cubic scandium sesquioxide [Ia-3, No. 206], Si_{Sc}-Si_{Sc} associate | HSE06 (remark: the host may rearrange around Si_Sc–Si_Sc(+4)) | E_bind (Si_{Sc} (q = +1) + Si_{Sc} (q = +1) + 2 h⁺ ⇌ (Si_{Sc}-Si_{Sc}) (q = +4), energy released on pairing) 0.89 eV
beta-trisilicon tetranitride, C_{Si}-V_{Si} associate | HSE06 (remark: C_Si–v_Si can rearrange into a lower defect; v_Si can rearrange into a lower defect) | E_bind (neutral defects, energy released on pairing) 2.36 eV
argutite (germanium(IV) oxide), As_{Ge}-N_{O} associate | HSE06 (remark: As_Ge–N_O(+4) has rearranged away from the named sites; As_Ge–N_O(+4) may not be converged) | E_bind (As_{Ge} (q = +1) + N_{O} (q = +3) ⇌ (As_{Ge}-N_{O}) (q = +4), energy released on pairing) -0.25 eV
alpha-aluminum(III) oxide, N_{O}-Si_{Al} associate | r2SCAN | E_bind (N_{O} (q = +2) + Si_{Al} (q = +1) ⇌ (N_{O}-Si_{Al}) (q = +3), energy released on pairing) -0.53 eV | E_bind (N_{O} (q = +1) + Si_{Al} (q = +1) ⇌ (N_{O}-Si_{Al}) (q = +2), energy released on pairing) -0.30 eV | E_bind (N_{O} (q = 0) + Si_{Al} (q = +1) ⇌ (N_{O}-Si_{Al}) (q = +1), energy released on pairing) 0.41 eV | E_bind (N_{O} (q = -1) + Si_{Al} (q = +1) ⇌ (N_{O}-Si_{Al}) (q = 0), energy released on pairing) 1.11 eV | E_bind (N_{O} (q = -1) + Si_{Al} (q = -1) ⇌ (N_{O}-Si_{Al}) (q = -2), energy released on pairing) 0.61 eV
monoclinic hafnium(IV) oxide [P21/c, No. 14], S_{O}-V_{Hf} associate | r2SCAN (remark: S_O–v_Hf can rearrange into a lower defect; the host may rearrange around v_Hf(-2)) | E_bind (S_{O} (q = 0) + V_{Hf} (q = -2) ⇌ (S_{O}-V_{Hf}) (q = -2), energy released on pairing) 4.75 eV
bixbyite diindium trioxide [Ia-3, No. 206], C_{O}-Zn_{In} associate | HSE06 (remark: the host may rearrange around C_O(+4)) | E_bind (C_{O} (q = +4) + Zn_{In} (q = -1) ⇌ (C_{O}-Zn_{In}) (q = +3), energy released on pairing) 2.65 eV
4H-carborundum [P63mc, No. 186], Al_{Si}-O_{i} associate | r2SCAN | E_bind (Al_{Si} (q = -1) + O_{i} (q = +1) ⇌ (Al_{Si}-O_{i}) (q = 0), energy released on pairing) 1.24 eV | E_bind (Al_{Si} (q = -1) + O_{i} (q = 0) ⇌ (Al_{Si}-O_{i}) (q = -1), energy released on pairing) 0.20 eV | E_bind (Al_{Si} (q = -1) + O_{i} (q = -2) ⇌ (Al_{Si}-O_{i}) (q = -3), energy released on pairing) -0.64 eV
alpha-quartz silicon(IV) oxide [P3221, No. 154], C_{O}-V_{O} associate | HSE06 (remark: C_O–v_O(-1) has rearranged away from the named sites) | E_bind (C_{O} (q = -1) + V_{O} (q = 0) ⇌ (C_{O}-V_{O}) (q = -1), energy released on pairing) 1.72 eV
wurtzite aluminium nitride [P63mc, No. 186], V_{N}-H_{i} associate | HSE06 (remark: the atom fills the vacancy) | E_bind (p-type limit, EF = Ev, energy released on pairing) -0.40 eV | E_bind (EF = Ev + Eg/2, energy released on pairing) 1.35 eV
wurtzite zinc monoxide, N_{O}-Zn_{i} associate | r2SCAN | E_bind (N_{O} (q = 0) + Zn_{i} (q = +2) ⇌ (N_{O}-Zn_{i}) (q = +2), energy released on pairing) 0.44 eV | E_bind (N_{O} (q = -1) + Zn_{i} (q = +2) ⇌ (N_{O}-Zn_{i}) (q = +1), energy released on pairing) 1.50 eV
elemental silicon-I, As_{Si}-Sb_{Si} associate | HSE06 | E_bind (p-type limit, EF = Ev, energy released on pairing) -0.56 eV | E_bind (EF = Ev + Eg/2, energy released on pairing) -0.56 eV | E_bind (n-type limit, EF = Ec, energy released on pairing) 0.10 eV | E_bind (neutral defects, energy released on pairing) 0.10 eV
HfSiO4 [I41/amd], vacancy of O next to a vacancy of Si | PBE0 (remark: the host may rearrange around v_O–v_Si(-4); v_O–v_Si(-4) may not be converged; v_O–v_Si can rearrange into a lower defect; v_Si(-4) may not be converged; v_Si can rearrange into a lower defect) | E_bind (V_{O} (q = 0) + V_{Si} (q = -4) ⇌ (V_{O}-V_{Si}) (q = -4), energy released on pairing) -0.44 eV